Computed values

Within r²SCAN+SOC, an Ir3Ni(11-20) slab [P-6m2] (film thickness 8.1 Å) is found to have a density of electronic states g(E) within roughly 0.2 eV on either side of the Fermi level of 1.248 states/eV per atom.